First-principles data

gas-phase dissociative ionization e⁻ + ZrH(vinyl)3 → ZrH(vinyl)2⁺ + C2H3 + 2 e⁻ / ωB97M-V//ωB97X-D3(BJ) (remark: not checked against measurements) / thermochemical onset at 0 K: 9.63 eV
gas-phase dissociative ionization e⁻ + PdCp(OH) → Pd(OH)⁺ + Cp + 2 e⁻ / CCSD(T)//ωB97X-D3(BJ) (remark: not checked against measurements; a ground state's spin is unsure) / thermochemical onset at 0 K: 11.44 eV